Crystal  Space group  Theory  Result
TaAu  No. 123  rMS-RPBEl  volume 17.1 Å³/atom
Ru2AuAl3  No. 65  PBEsol+DMFT  largest lasting moment of a d shell in the paramagnet 0.074 μB; largest instantaneous moment of a d shell 1.361 μB; mass enhancement of the quasiparticles 1.099